Calculations on Be substituting for Al (next to 1 As and 3 P) in In2Al3P2As3 (Cm) (1 in 15) with r2SCAN yield a unit cell dimension a of 13.43 angstrom, a unit cell dimension b of 4.046 angstrom, a cell parameter along the c axis of 9.950 angstrom, an average distance from the dopant site to its 4 nearest neighbors of 2.270 angstrom and a change in average atomic volume of -1.044 %.

Calculations on a substitutional N impurity at the O site (N_{O}) in NiTiO3 (nickel titanium oxide) (R3c) (on 1 of 24 sublattice sites) with r2SCAN (remark: not the ground state) yield a unit cell dimension a of 5.001 angstrom, a cell parameter along the c axis of 13.81 angstrom, an average distance from the dopant site to its 4 nearest neighbors of 1.976 angstrom and a change in average atomic volume of -0.389 %.

Calculations on the Ca-La-Ni compound Ca3LaNi8 (R3m) with r2SCAN yield a unit cell dimension a of 5.067 angstrom, a cell parameter along the c axis of 24.84 angstrom, a crystal density of 6.573 g/cm³, an average distance from each atom to its closest neighbor of 2.660 angstrom and an average distance between Ca and its 16 nearest neighbours of 3.001 angstrom.

With r2SCAN, we obtain for a substitutional Pd impurity at the Hf site (Pd_{Hf}) in HfGeO4 (I4_1/a) (on 1 of 8 sublattice sites) a unit cell dimension a of 4.844 angstrom, a cell parameter along the c axis of 10.58 angstrom, an average distance from the dopant site to its 8 nearest neighbors of 2.256 angstrom and a change in average atomic volume of 0.147 %.